Relaxed structures from a DFT study of interstitial H near the interface of GeO2 on Ge(111)

They can include metastable forms and reference structures, such as a clean host or a free molecule. Learned potentials proposed many of the starting structures, and made any amorphous part.

A periodic cell (Ge238H9O128, charge +1), relaxed in HSE06:
375
Lattice="10.0349 10.4286 0 -14.0489 10.4286 0 0.332 0.7601 27.855" pbc="T T T"
Ge -9.85 10.626 0.809
Ge 2.182 10.636 0.82
Ge -7.864 14.106 0.832
Ge 4.175 14.104 0.822
Ge -7.939 7.211 0.875
Ge 4.099 7.211 0.878
Ge -0.129 0.289 0.999
Ge 2.095 3.612 0.955
Ge -0.015 7.142 0.994
Ge -2.137 10.718 0.997
Ge 0.085 14.045 0.954
Ge -2.021 17.574 0.99
Ge -1.951 3.742 1.142
Ge -3.954 14.172 1.137
Ge -3.872 7.262 1.218
Ge -5.916 10.657 1.184
Ge 6.124 10.654 1.186
Ge -5.877 17.692 1.22
Ge 0.023 9.549 1.492
Ge -12.015 9.551 1.49
Ge -5.943 6.021 1.625
Ge 2.094 6.011 1.61
Ge -9.888 12.945 1.645
Ge 0.088 16.444 1.607
Ge -7.95 16.455 1.627
Ge 2.15 12.953 1.65
Ge 0.071 2.57 1.835
Ge -7.951 9.46 1.805
Ge 4.085 9.462 1.804
Ge -1.936 12.998 1.835
Ge -5.947 12.996 1.87
Ge 6.088 12.995 1.868
Ge -1.934 6.024 1.995
Ge -3.939 16.453 1.991
Ge -3.958 9.521 2.059
Ge 8.085 9.522 2.062
Ge -5.94 6.011 4.123
Ge 2.079 6.014 4.104
Ge -11.968 9.527 4.058
Ge 0.071 9.527 4.058
Ge -9.921 12.959 4.133
Ge 2.118 12.966 4.137
Ge -7.948 16.442 4.123
Ge 0.075 16.447 4.1
Ge -7.944 9.497 4.247
Ge 4.095 9.499 4.246
Ge 0.093 2.557 4.27
Ge -5.95 13.007 4.302
Ge -1.918 12.985 4.269
Ge 6.088 13.007 4.301
Ge -1.923 6.017 4.4
Ge -3.933 9.508 4.446
Ge 8.11 9.51 4.448
Ge -3.93 16.447 4.396
Ge 4.09 4.861 4.941
Ge 2.083 15.295 4.948
Ge -9.982 8.339 4.966
Ge 2.057 8.337 4.962
Ge -11.933 11.813 4.997
Ge 0.107 11.815 4.992
Ge -3.979 4.893 5.104
Ge 0.125 4.869 5.077
Ge -5.964 8.297 5.071
Ge 6.077 8.3 5.069
Ge -1.877 8.366 5.101
Ge -7.949 11.82 5.051
Ge 4.09 11.821 5.052
Ge -3.931 11.859 5.109
Ge 8.11 11.865 5.103
Ge -5.986 15.322 5.102
Ge -1.88 15.3 5.066
Ge -3.882 18.796 5.101
Ge 4.083 4.857 7.407
Ge 2.069 8.334 7.448
Ge 2.075 15.293 7.415
Ge -3.975 4.892 7.549
Ge 0.112 4.859 7.521
Ge -9.97 8.335 7.452
Ge -5.965 8.313 7.519
Ge 6.08 8.316 7.516
Ge -11.942 11.815 7.476
Ge -7.943 11.83 7.496
Ge 0.096 11.819 7.468
Ge 4.097 11.834 7.497
Ge -3.933 11.853 7.537
Ge 8.11 11.86 7.53
Ge -5.983 15.319 7.547
Ge -1.892 15.292 7.504
Ge -1.907 8.354 7.559
Ge -3.91 18.783 7.559
Ge 0.081 0.263 8.318
Ge 2.124 3.705 8.323
Ge -1.938 3.756 8.312
Ge 4.067 7.149 8.282
Ge -7.977 7.153 8.302
Ge 0.098 7.169 8.328
Ge -5.935 10.65 8.286
Ge -9.935 10.659 8.28
Ge -1.921 10.688 8.32
Ge 2.1 10.66 8.268
Ge 6.111 10.657 8.278
Ge -7.999 14.149 8.32
Ge 0.112 14.138 8.317
Ge -3.937 14.186 8.292
Ge 4.044 14.152 8.322
Ge -1.907 17.596 8.328
Ge -3.948 7.206 8.374
Ge -5.952 17.633 8.369
Ge 4.084 7.13 10.745
Ge -9.91 10.66 10.728
Ge -5.925 10.653 10.73
Ge 2.12 10.672 10.713
Ge 6.133 10.662 10.722
Ge -3.952 14.195 10.725
Ge 2.134 3.713 10.799
Ge -1.957 3.764 10.753
Ge -7.968 7.139 10.77
Ge 0.09 7.155 10.772
Ge -1.929 10.7 10.77
Ge 10.11 10.702 10.767
Ge -8.02 14.141 10.779
Ge 0.113 14.158 10.788
Ge 4.02 14.153 10.779
Ge -5.972 17.625 10.845
Ge -1.91 17.581 10.771
Ge -3.974 7.202 10.85
Ge -11.937 9.507 11.421
Ge 0.112 9.504 11.437
Ge 4.129 9.465 11.449
Ge -5.97 13 11.434
Ge 0.071 2.627 11.523
Ge -7.914 9.461 11.522
Ge 6.05 12.997 11.471
Ge -1.937 13.053 11.515
Ge -1.941 6.067 11.629
Ge -3.926 9.54 11.642
Ge 8.118 9.531 11.644
Ge -3.939 16.487 11.621
Ge -5.99 6.01 11.702
Ge 2.092 6.034 11.672
Ge -9.961 12.923 11.711
Ge 2.067 12.94 11.678
Ge -7.991 16.432 11.688
Ge 0.08 16.46 11.703
Ge -11.937 9.479 13.812
Ge 0.094 9.501 13.842
Ge -5.978 13.028 13.835
Ge 4.229 9.463 13.873
Ge 6.071 13.029 13.888
Ge -1.951 13.091 13.943
Ge 0.087 2.668 13.954
Ge -7.868 9.433 13.958
Ge -1.983 6.061 14.088
Ge 8.141 9.542 14.132
Ge -3.917 9.558 14.124
Ge -3.981 16.466 14.079
Ge -6.019 5.944 14.211
Ge 2.061 6.042 14.179
Ge -9.976 12.836 14.234
Ge 2.045 12.885 14.186
Ge -8.021 16.356 14.196
Ge 0.022 16.499 14.207
Ge 2.158 8.479 14.659
Ge -12.13 11.708 14.74
Ge -7.812 11.717 14.746
Ge -0.091 11.747 14.729
Ge 4.174 11.732 14.723
Ge -3.976 11.966 14.67
Ge 8.091 11.958 14.654
Ge -3.947 4.834 14.837
Ge -1.85 8.412 14.787
Ge -9.941 8.486 14.792
Ge -5.949 15.246 14.813
Ge -3.837 18.814 14.762
Ge 0.003 4.942 14.938
Ge -5.876 8.3 14.899
Ge 6.166 8.281 14.88
Ge 3.967 4.716 15.029
Ge 1.943 15.18 15.04
Ge -2.009 15.342 14.955
H -3.781 4.688 16.345
O -7.188 11.226 16.347
O -4.106 12.571 16.346
O 7.906 12.552 16.328
H -5.805 15.086 16.321
O 4.381 11.075 16.415
O -12.807 11.468 16.382
O -0.707 11.512 16.396
O -1.428 8.629 16.52
O -9.987 9.029 16.51
O -3.407 18.989 16.5
O 2.362 9.132 16.556
H 3.08 9.816 16.6
O -5.588 8.292 16.673
O 6.302 8.317 16.675
O 3.712 4.33 16.751
O 1.742 14.732 16.756
O 1.149 6.931 17.307
O -8.038 7.222 17.296
Ge -1.288 10.155 17.343
Ge -3.312 20.519 17.322
Ge 0.207 5.418 17.359
O 3.945 7.094 17.443
Ge -1.789 15.701 17.398
O -0.643 17.013 17.449
O -5.774 5.63 17.71
O -7.766 16.041 17.695
Ge -6.391 7.261 17.828
Ge -9.593 7.873 17.764
O 9.092 10.403 17.838
Ge 5.638 7.219 17.854
Ge 2.46 7.853 17.886
O -2.892 10.504 17.936
Ge -3.879 11.943 17.938
Ge 8.154 11.868 17.893
O 4.39 13.33 17.941
Ge -7.066 11.706 18
Ge 4.909 11.679 17.979
O -7.748 13.309 18.072
O -0.827 14.417 18.14
Ge 2.913 3.902 18.221
O 1.215 4.272 18.22
Ge 0.905 14.308 18.207
O -1.183 5.892 18.292
O -3.135 16.289 18.345
O 6.554 11.511 18.494
O -10.956 12.625 18.481
O -12.21 9.996 18.636
O -0.078 10.025 18.598
O -5.447 11.633 18.623
O 1.239 12.628 18.555
O -0.992 2.644 18.782
O -3.043 13.179 18.831
Ge -7.22 14.791 18.791
Ge 4.817 14.796 18.771
O -3.493 4.439 18.923
O -7.974 10.54 18.881
O -5.491 14.852 18.862
O 4.021 10.57 18.961
O -3.48 7.257 19.282
O -5.467 17.646 19.307
Ge -2.509 5.807 19.396
O -9.601 8.399 19.414
Ge -4.497 16.187 19.401
O 3.598 4.838 19.534
O -6.224 7.802 19.467
O 5.835 7.781 19.479
O 2.428 8.412 19.506
Ge -11.632 11.393 19.522
Ge 0.449 11.415 19.535
O 1.51 15.303 19.519
Ge -8.967 9.87 20.119
Ge 3.064 9.893 20.223
Ge -4.696 7.97 20.315
Ge -6.681 18.376 20.327
Ge -0.312 2.523 20.39
O -4.409 9.671 20.399
O 7.643 9.654 20.395
O -0.927 11.93 20.436
Ge -2.298 12.989 20.4
O 4.136 14.729 20.373
O -7.828 14.839 20.423
O 1.085 1.502 20.486
O -10.309 10.899 20.529
O 1.704 10.886 20.619
Ge 2.499 15.014 20.918
O 0.223 4.045 21.008
O -1.727 14.487 21.046
Ge -9.484 15.024 20.955
O -2.07 5.657 21.057
O -4.092 15.991 21.068
O -3.605 12.337 21.349
O 8.389 12.321 21.314
O -8.042 9.609 21.553
O 4.018 9.605 21.621
O 0.481 6.713 21.725
Ge -4.168 10.743 21.742
Ge 7.867 10.722 21.745
O -1.576 17.178 21.705
O -4.807 7.111 21.836
Ge -0.585 5.313 21.907
O 4.571 6.021 21.941
O -10.037 13.671 21.899
O 1.926 13.672 21.869
Ge -2.586 15.743 21.919
O 2.559 16.429 21.915
O -6.805 17.57 21.873
O 0.237 9.496 22.61
O -2.847 9.988 22.598
O 9.205 9.999 22.599
O 6.391 10.839 22.645
O -5.652 10.871 22.628
O -1.763 19.958 22.594
Ge -6.146 6.636 22.851
Ge 5.907 6.644 22.879
Ge -1.193 18.34 22.929
Ge 0.822 7.885 22.952
Ge -8.152 9.023 23.19
H -0.882 4.933 23.335
O -9.534 7.963 23.282
O 2.513 7.957 23.322
Ge 3.896 9.012 23.26
O 0.063 12.235 23.384
O -11.946 12.258 23.387
H -2.865 15.381 23.355
H -5.485 11.123 23.546
Ge -10.637 13.4 23.507
Ge 1.362 13.39 23.487
O -6.78 8.049 23.636
H 6.57 11.087 23.562
O 5.27 8.041 23.694
O -5.665 5.421 24.043
Ge -11.993 10.614 23.952
Ge 0.033 10.592 23.957
O -7.661 15.846 24.056
O 2.789 4.446 24.203
O 0.745 14.859 24.2
Ge -2.892 9.789 24.307
O -2.11 17.894 24.349
Ge -4.883 20.228 24.309
O -0.108 7.429 24.358
O -8.077 10.304 24.377
O 3.968 10.298 24.436
O 2.626 12.798 24.548
O -3.302 8.131 24.555
O -9.396 12.806 24.59
O -5.28 18.567 24.56
O -1.356 10.268 24.926
O -3.353 20.731 24.919
O -4.077 10.879 24.973
O 7.968 10.874 24.976
O -10.751 10.329 25.142
O 1.282 10.325 25.145
Ge -9.255 11.2 25.294
Ge 2.767 11.215 25.301
O -2.089 3.098 25.764
Ge 2.931 5.061 25.824
Ge -5.875 5.47 25.788
O -4.084 13.531 25.76
Ge 0.906 15.484 25.815
Ge -7.87 15.904 25.802
Ge -1.589 17.199 25.84
O -0.153 5.105 25.938
O -2.831 5.769 25.889
Ge 0.415 6.75 25.855
O -2.161 15.554 25.916
O -4.841 16.199 25.895
O 0.137 17.041 25.938
O 2.142 6.606 25.955
Ge -3.563 7.329 26.058
Ge -5.558 17.765 26.061
O 4.525 5.527 26.288
O -5.26 7.019 26.315
O 2.506 15.935 26.274
O -7.256 17.458 26.316
Ge -3.938 11.906 26.374
Ge 8.099 11.902 26.377
Ge -1.715 4.601 26.58
Ge -3.712 15.037 26.574
O -7.218 14.701 26.904
O 4.817 14.697 26.893
O -8.893 11.335 26.976
O 3.118 11.391 26.98
O 2.368 3.967 27.054
O -0.143 7.775 27.125
O 0.342 14.402 27.054
O -2.146 18.212 27.119
O -0.397 1.312 27.186
H -7.624 8.121 27.213
H 4.414 8.123 27.216
O -2.4 11.738 27.183
O -5.35 11.44 27.275
O 6.689 11.43 27.277
O -3.111 8.37 27.36
O -5.11 18.806 27.364

A periodic cell (Ge238H9O128, net moment 1 μB), relaxed in HSE06:
375
Lattice="10.0349 10.4286 0 -14.0489 10.4286 0 0.332 0.7601 27.855" pbc="T T T"
Ge -9.849 10.63 0.8
Ge -7.864 14.107 0.822
Ge 4.174 14.104 0.821
Ge -7.939 7.208 0.876
Ge 4.098 7.213 0.88
Ge 2.177 10.647 0.862
Ge -0.129 0.288 0.995
Ge 2.098 3.609 0.957
Ge -0.018 7.14 1
Ge -2.133 10.718 1.003
Ge 0.087 14.047 0.966
Ge -2.019 17.57 0.984
Ge -1.955 3.74 1.141
Ge -3.947 14.173 1.133
Ge -3.873 7.262 1.215
Ge -5.914 10.656 1.175
Ge 6.121 10.654 1.19
Ge -5.874 17.692 1.216
Ge -12.014 9.547 1.477
Ge 0.021 9.546 1.508
Ge -5.943 6.02 1.628
Ge 2.093 6.009 1.611
Ge -9.885 12.945 1.647
Ge 0.089 16.444 1.614
Ge -7.949 16.455 1.622
Ge 2.151 12.962 1.675
Ge 0.069 2.569 1.832
Ge -7.952 9.461 1.798
Ge 4.085 9.46 1.817
Ge -1.934 12.997 1.843
Ge -5.947 12.997 1.858
Ge 6.086 12.994 1.872
Ge -1.938 6.022 1.996
Ge -3.936 16.453 1.992
Ge -3.959 9.521 2.057
Ge 8.085 9.521 2.06
Ge -11.969 9.516 4.044
Ge -5.941 6.007 4.127
Ge 2.077 6.011 4.105
Ge 0.069 9.522 4.07
Ge -9.922 12.955 4.133
Ge -7.947 16.439 4.12
Ge 0.076 16.442 4.106
Ge -7.945 9.494 4.241
Ge 2.119 12.967 4.155
Ge 0.09 2.551 4.266
Ge 4.096 9.493 4.256
Ge -5.953 13.004 4.292
Ge -1.917 12.981 4.276
Ge 6.086 13.002 4.305
Ge -1.928 6.011 4.401
Ge -3.936 9.505 4.444
Ge 8.111 9.506 4.446
Ge -3.929 16.442 4.398
Ge 4.09 4.86 4.942
Ge -9.983 8.334 4.965
Ge 2.057 8.332 4.972
Ge -11.935 11.798 4.978
Ge -7.949 11.815 5.048
Ge 0.107 11.81 5.005
Ge 2.083 15.294 4.961
Ge -3.982 4.887 5.112
Ge 0.121 4.863 5.074
Ge -5.967 8.293 5.071
Ge 6.081 8.295 5.072
Ge -1.883 8.361 5.102
Ge 4.089 11.816 5.064
Ge -3.937 11.858 5.104
Ge 8.109 11.859 5.107
Ge -5.986 15.317 5.1
Ge -1.879 15.295 5.072
Ge -3.881 18.792 5.1
Ge 4.08 4.854 7.407
Ge -11.947 11.789 7.45
Ge 2.075 15.284 7.427
Ge 0.107 4.847 7.515
Ge -9.971 8.326 7.453
Ge -5.967 8.305 7.519
Ge 2.066 8.327 7.457
Ge 6.081 8.309 7.517
Ge -7.946 11.823 7.493
Ge -3.94 11.849 7.53
Ge 0.096 11.809 7.481
Ge 4.095 11.822 7.509
Ge 8.105 11.849 7.535
Ge -5.984 15.312 7.546
Ge -1.889 15.283 7.512
Ge -3.979 4.882 7.558
Ge -1.913 8.347 7.556
Ge -3.912 18.775 7.56
Ge 0.078 0.254 8.322
Ge -1.941 3.744 8.317
Ge 2.12 3.672 8.284
Ge -7.978 7.145 8.306
Ge 4.068 7.149 8.29
Ge 0.088 7.159 8.323
Ge -9.939 10.65 8.275
Ge -5.938 10.643 8.283
Ge 6.107 10.645 8.292
Ge -1.931 10.683 8.313
Ge 2.1 10.65 8.29
Ge -8.002 14.142 8.317
Ge 0.114 14.127 8.333
Ge 4.042 14.14 8.337
Ge -3.938 14.179 8.295
Ge -1.909 17.588 8.331
Ge -3.951 7.197 8.378
Ge -5.953 17.625 8.372
Ge 2.13 3.668 10.742
Ge -9.914 10.648 10.723
Ge -5.928 10.645 10.726
Ge 2.118 10.648 10.739
Ge 6.116 10.641 10.739
Ge -3.949 14.188 10.729
Ge -1.962 3.75 10.758
Ge -7.967 7.127 10.773
Ge 0.082 7.144 10.761
Ge 4.077 7.135 10.752
Ge -1.938 10.689 10.759
Ge 10.102 10.692 10.775
Ge -8.024 14.135 10.774
Ge 0.119 14.139 10.808
Ge 4.016 14.133 10.797
Ge -5.978 17.616 10.849
Ge -1.914 17.572 10.774
Ge -3.975 7.191 10.855
Ge -11.941 9.498 11.421
Ge 0.092 9.494 11.437
Ge -5.973 12.995 11.425
Ge 0.071 2.619 11.527
Ge -7.916 9.452 11.513
Ge 4.12 9.457 11.524
Ge -1.938 13.037 11.521
Ge 6.05 12.977 11.482
Ge 2.086 5.975 11.583
Ge -1.941 6.053 11.633
Ge -3.932 9.532 11.64
Ge -3.943 16.48 11.628
Ge -5.99 5.996 11.707
Ge 8.111 9.521 11.652
Ge -9.965 12.912 11.698
Ge 2.071 12.915 11.715
Ge -7.999 16.426 11.686
Ge 0.079 16.45 11.703
Ge 0.124 9.434 13.833
Ge -11.946 9.473 13.812
Ge -5.974 13.026 13.825
Ge -7.87 9.426 13.948
Ge 6.055 12.994 13.899
Ge 0.085 2.682 13.965
Ge 2.063 6.002 14.037
Ge 4.133 9.408 13.963
Ge -1.927 13.058 13.952
Ge -1.978 6.044 14.094
Ge 8.121 9.53 14.142
Ge -3.923 9.55 14.123
Ge -3.98 16.456 14.089
Ge -6.014 5.927 14.216
Ge -9.972 12.831 14.224
Ge 2.055 12.845 14.238
Ge -8.027 16.359 14.191
Ge 0.027 16.492 14.206
Ge 2.097 8.337 14.73
Ge -12.131 11.711 14.722
Ge -7.809 11.712 14.729
Ge -0.08 11.679 14.739
Ge -3.976 11.962 14.664
Ge 8.095 11.951 14.653
Ge -3.942 4.807 14.836
Ge -1.855 8.402 14.767
Ge -9.942 8.485 14.785
Ge 4.187 11.685 14.802
Ge -5.961 15.242 14.807
Ge -3.848 18.81 14.768
Ge 0.044 4.973 14.934
Ge -5.883 8.29 14.891
Ge 6.131 8.283 14.891
Ge -2.001 15.323 14.945
Ge 3.949 4.72 14.98
Ge 1.943 15.159 15.036
H -3.794 4.67 16.347
O -7.181 11.248 16.335
O -4.127 12.584 16.333
O 7.914 12.552 16.326
H -5.83 15.077 16.317
O -12.8 11.475 16.369
O -0.731 11.471 16.397
O -1.471 8.601 16.512
O -9.956 9.048 16.499
O 4.515 11.118 16.5
O -3.404 18.999 16.502
O 3.67 4.404 16.714
O -5.624 8.307 16.669
O 6.323 8.287 16.68
O 1.745 14.769 16.765
H 3.099 10.028 17.003
O 2.261 9.541 17.103
O -8.058 7.201 17.331
Ge -1.328 10.121 17.343
Ge -3.3 20.532 17.317
Ge 0.259 5.554 17.353
O 3.884 7.218 17.445
Ge -1.79 15.714 17.382
O -0.703 17.075 17.434
O 1.088 7.1 17.532
O -5.755 5.657 17.738
O -7.847 16.051 17.714
Ge -6.404 7.275 17.837
Ge -9.605 7.889 17.763
Ge 5.573 7.244 17.859
O 9.114 10.426 17.854
O -2.95 10.485 17.89
Ge -3.894 11.947 17.922
Ge 8.199 11.908 17.9
Ge 2.447 8.038 18.009
Ge -7.075 11.726 17.988
O 4.386 13.366 18.015
O -1.27 5.859 18.14
Ge 4.973 11.735 18.072
O -7.781 13.317 18.072
Ge 2.905 3.967 18.199
O 1.218 4.367 18.223
Ge 0.908 14.297 18.201
O -0.821 14.456 18.15
O -3.161 16.274 18.311
O 1.201 12.602 18.483
O -10.978 12.683 18.45
O -12.184 10.029 18.623
O 6.624 11.62 18.579
O -5.461 11.672 18.626
O -0.207 10.004 18.673
O -0.914 2.676 18.764
O -3.031 13.169 18.812
Ge -7.259 14.807 18.787
Ge 4.829 14.836 18.819
O -5.527 14.873 18.837
O -7.965 10.533 18.856
O -3.485 4.465 18.997
O 4.161 10.66 19.146
O -3.491 7.289 19.263
O -5.468 17.671 19.273
Ge -2.489 5.857 19.357
O -9.617 8.421 19.414
Ge -4.52 16.2 19.369
O 3.626 4.87 19.516
O -6.234 7.836 19.471
O 5.825 7.797 19.486
Ge -11.615 11.436 19.498
Ge 0.43 11.409 19.505
O 1.515 15.268 19.53
O 2.591 8.383 19.71
Ge -8.964 9.89 20.104
Ge -4.699 7.991 20.309
Ge 7.369 7.958 20.304
Ge 3.098 9.949 20.306
Ge -0.277 2.546 20.385
O -4.404 9.691 20.402
O 7.65 9.663 20.393
Ge -2.291 13.011 20.386
O -7.833 14.831 20.436
O 4.151 14.796 20.423
O 1.118 1.524 20.496
O -10.284 10.951 20.501
O -0.889 12.004 20.453
O 1.693 10.922 20.587
Ge 2.498 15.023 20.937
O 0.251 4.061 21.021
O -1.974 5.788 21.002
O -1.753 14.524 21.028
Ge -9.489 15.045 20.953
O -4.118 16.017 21.04
O 8.418 12.336 21.293
O -3.592 12.354 21.344
O -8.044 9.635 21.544
Ge 7.883 10.743 21.729
Ge -4.149 10.76 21.742
O -1.602 17.209 21.691
O 0.589 6.705 21.753
O -4.818 7.129 21.831
O 3.96 9.802 21.788
O -6.783 17.562 21.846
Ge -0.541 5.354 21.892
O -10.073 13.699 21.891
O 1.953 13.671 21.887
Ge -2.616 15.774 21.896
O 2.531 16.447 21.927
O 4.581 6.033 21.955
O 0.327 9.493 22.632
O -2.822 10.003 22.59
O 9.214 10.015 22.596
O -5.628 10.882 22.639
O 6.423 10.886 22.649
O -1.76 19.984 22.591
Ge -6.159 6.653 22.843
Ge 5.935 6.654 22.866
Ge -1.2 18.361 22.916
Ge 0.905 7.881 22.98
Ge -8.158 9.043 23.178
H -0.904 4.98 23.306
O -9.539 7.982 23.266
Ge 3.939 9.037 23.344
H -2.902 15.42 23.333
O 2.582 7.943 23.409
O 0.092 12.226 23.416
O -11.966 12.279 23.4
Ge -10.657 13.422 23.502
Ge 1.398 13.374 23.501
O -6.787 8.07 23.63
H -5.454 11.126 23.557
H 6.624 11.119 23.565
O 5.34 8.067 23.683
O -5.678 5.439 24.04
Ge -12.001 10.631 23.954
Ge 0.078 10.581 23.978
O -7.634 15.856 24.049
O 2.772 4.465 24.209
O 0.78 14.842 24.215
Ge -2.863 9.791 24.297
O -2.104 17.909 24.343
Ge -4.885 20.232 24.303
O -0.07 7.43 24.361
O -8.086 10.324 24.366
O -3.29 8.137 24.548
O 2.678 12.772 24.535
O 4.028 10.244 24.605
O -9.407 12.827 24.578
O -5.274 18.569 24.555
O -1.324 10.242 24.925
O -3.356 20.733 24.922
O -4.044 10.883 24.968
O 7.965 10.873 24.979
O -10.757 10.35 25.143
O 1.312 10.331 25.186
Ge -9.261 11.222 25.284
Ge 2.798 11.219 25.351
O -2.097 3.098 25.763
Ge 2.936 5.066 25.832
Ge -5.874 5.481 25.787
O -4.076 13.53 25.763
Ge 0.916 15.483 25.824
Ge -7.86 15.911 25.79
Ge -1.582 17.197 25.825
O -0.155 5.103 25.942
O -2.83 5.775 25.884
Ge 0.416 6.748 25.869
O -2.154 15.552 25.895
O -4.832 16.201 25.893
O 0.144 17.04 25.921
O 2.139 6.603 26.009
Ge -3.559 7.337 26.051
Ge -5.548 17.768 26.057
O 4.533 5.546 26.267
O -5.257 7.031 26.307
O 2.512 15.94 26.294
O -7.244 17.459 26.32
Ge -3.921 11.904 26.373
Ge 8.094 11.903 26.378
Ge -1.721 4.603 26.579
Ge -3.699 15.039 26.569
O -7.222 14.7 26.894
O 4.824 14.709 26.891
O -8.891 11.358 26.966
O 3.104 11.475 27.026
O 2.392 3.957 27.056
O -0.159 7.772 27.133
O 0.343 14.408 27.064
O -2.143 18.197 27.113
O -0.401 1.317 27.184
H -7.627 8.115 27.213
H 4.412 8.133 27.218
O -2.384 11.74 27.184
O -5.335 11.43 27.266
O 6.685 11.431 27.279
O -3.111 8.374 27.357
O -5.099 18.808 27.362
